Calculated properties

crystal, experiment, functional, magnetization M [μB per atom]
awaruite (Ni3Fe), "saturation moment per atom 1.2 μB (Cu3Au type, ordered, approximate)", rev-vdW-DF2, 1.2